B2 La2 Ni1 Pd1 Rh4 in I4/mmm; DFT (PBEsol); computed Eg: 0.00 eV
Sb4Se4BrCl3 in P3m1, -3.6% uniaxial strain along [1-100], other dimensions held; GW (G0W0 from r²SCAN); computed Eg: 1.54 eV
VMn3Sn2C2 in P3m1; PBEsol+DMFT; computed Eg: 0.00 eV
Al1 Ge1 Ni1 in F-43m, +1.6% uniaxial strain along [110]; DFT (PBEsol); computed Eg: 0.00 eV
TiPtO4 in I41md, on the lattice of SnPtO4; DFT (PBEsol); computed Eg: 0.42 eV
cubic CaZrF6 in Fm-3m, +2.4% biaxial strain in the (001) plane; GLLB-SC; computed Eg: 11.55 eV
Al1 Ga3 Ge1 O8 in Cm; DFT-LDA; computed Eg: 2.56 eV
Ca1 Hf1 O3 in R-3; optB86b-vdW; computed Eg: 5.08 eV